Computed values

A neutral S vacancy (6-fold site) in a sheet of CaBi2S4 (28-atom cell) was studied in DFT (LDA) (remark: doubtful), where its ionization energy equals 5.31 eV.

The (11-20) surface of KIrF6 [R-3m] (11.4 Å film) was studied in DFT-HSE06, where its ionization energy equals 8.50 eV.

The (001) face of calcium niobium nitride (Ca2NbN3) [C2/c] (10.5 Å film) was studied in DFT-PBEsol, where its ionization energy equals 3.64 eV.

Within BEEF-vdW, the (100) surface of Pb5Se4Te [I4/mmm] (8.7 Å film) is found to have an ionization energy of 4.81 eV.